Formula & Symmetry & Case & Functional & Remark & Result \\
\hline
Mn$_{14}$FeCo & P4/mmm, #123 & - & DFT (r2SCAN) & doubtful: the cell may not be fully relaxed & spin polarisation near the Fermi level -38.17 %; largest spin moment on one atom 3.739 μB \\
CaMnSb$_{2}$ & P4/nmm, #129 & (101) surface, 4.0 Å thick & hybrid DFT (HSE06) & not the ground state; doubtful & spin polarisation near the Fermi level -71.09 % \\
PtPdNi2 & R3m & - & DFT (r2SCAN) & - & spin polarisation near the Fermi level -65.38 %; largest spin moment on one atom 1.030 μB \\
Ru$_{4}$RhNi & P3m1, #156 & (11$\bar{2}$0) surface, 5.3 Å thick & r²SCAN+rVV10 & doubtful & spin polarisation near the Fermi level 1.07 %; largest spin moment on one atom 1.390 μB \\
Hf$_{2}$FeCu & P4/mmm, #123 & (110) surface, 6.6 Å thick & DFT (r2SCAN) & - & spin polarisation near the Fermi level -12.93 %; largest spin moment on one atom 1.774 μB \\
Sn3AsTe2 & - & (110) film, about 12 Å thick (on the ordered crystal's own axes), with Ti for the outermost Sn & hybrid DFT (HSE06) & - & spin polarisation near the Fermi level 13.25 %; largest spin moment on one atom 1.436 μB \\
BaMn$_{2}$PAs & I4mm, #107 & - & r²SCAN+rVV10 & - & spin polarisation near the Fermi level 6.40 %; largest spin moment on one atom 2.921 μB \\
Mg$_{4}$MnPd$_{5}$ & P4/mmm, #123 & (110) surface, 4.3 Å thick & DFT (PBEsol) & not the ground state & spin polarisation near the Fermi level -5.85 %; largest spin moment on one atom 4.087 μB \\
W$_{2}$MoVSe$_{8}$ & Pmm2, #25 & neutral vacant Se site (site 4 of 4), supercell of 24 atoms & hybrid DFT (HSE06) & - & spin polarisation near the Fermi level 4.75 %; net spin moment of the cell 1.961 μB; largest spin moment on one atom 1.461 μB \\
Nb$_{2}$MoSe$_{4}$Te$_{2}$ & P3m1, #156 & Ta replacing Nb (site 2 of 2), Ta doping level: 25% & rVV10 & - & spin polarisation near the Fermi level -3.70 % \\
CoPt & - & film, in (001) orientation,, thickness ≈ 7 Å, Rh substituted for the outermost Pt & hybrid DFT (HSE06) & - & spin polarisation near the Fermi level -55.94 %; largest spin moment on one atom 2.130 μB \\
CoCuAl$_{5}$ & R3m, #160 & (11$\bar{2}$0) surface, 4.2 Å thick & DFT (PBEsol) & doubtful & spin polarisation near the Fermi level -34.55 % \\
LaMn$_{2}$SiN & Cmcm, #63 & (100) surface, 3.8 Å thick & N12 & not the ground state; doubtful & spin polarisation near the Fermi level -25.48 % \\
TiBiAl$_{2}$O$_{6}$ & R3, #146 & - & DFT (r2SCAN) & - & spin polarisation near the Fermi level 99.92 %; largest spin moment on one atom 0.789 μB \\
VSnO2 & R-3m & Pb substituting for Sn, 25% Pb & DFT (r2SCAN) & - & spin polarisation near the Fermi level 76.86 %; net spin moment of the cell 7.638 μB; largest spin moment on one atom 1.642 μB \\
L21 MnCu$_{2}$Al & - & (110) surface, 6.2 Å thick & DFT (PBEsol) & doubtful & spin polarisation near the Fermi level -27.11 % \\